{"formula": "HfZrCS", "sg": "P63mc", "case": "I substituting for S, 1 in 8", "xc": "BEEF-vdW", "remark": "doubtful", "density of electronic states g(E) within roughly 0.4 eV on either side of the Fermi level [states/eV per atom]": 0.269}
{"formula": "BiSbSTe2", "sg": "Cm", "xc": "rev-vdW-DF2", "a-axis lattice constant [Å]": 19.78, "lattice parameter b [Å]": 4.240, "cell length c [Å]": 7.347, "ρ [g/cm^3]": 6.717, "mean nearest-neighbor separation [Å]": 2.913, "angle β between the conventional lattice vectors a and c [deg]": 97.22}
{"formula": "tetragonal NbPd4", "sg": "I4/m", "xc": "HSE12s", "density of electronic states g(E) within roughly 0.4 eV on either side of the Fermi level [states/eV per atom]": 0.537}
{"formula": "monoclinic AgCuS6", "sg": "C2/m", "case": "two-dimensional crystal, 1 monolayer", "xc": "rVV10", "density of electronic states g(E) within roughly 0.2 eV on either side of the Fermi level [states/eV per atom]": 0.379}
{"formula": "rhombohedral Hf2CSn", "sg": "R-3m", "case": "neutral hafnium vacancy, 28-atom host supercell", "xc": "HSE06", "density of electronic states g(E) within roughly 0.4 eV on either side of the Fermi level [states/eV per atom]": 0.269}
{"formula": "monoclinic Cs2AuCuSe2", "sg": "C2/m", "xc": "PET-OMAD-S (machine-learned potential)", "lowest zone-center optical phonon frequency (negative if imaginary) [cm-1]": 25.23}
{"formula": "orthorhombic CsRbKCdF5", "sg": "Imm2", "xc": "SOGGA", "formation energy [eV per atom]": -2.51}
{"formula": "tetragonal Fe5Co3", "sg": "I4/mmm", "xc": "MEAM (force field)", "atomic volume [Å³ per atom]": 11.7}